[GGA-PBEsol] W in the symmetric tilt Σ3(112)/[1-10] GB of fcc Cu, areal solute density 1/0.63 nm⁻² (remark: the same calculation in r2SCAN missed its lab check): solute segregation energy to the lowest-energy site from a substitutional site in bulk Cu (negative if bound) = -0.22 eV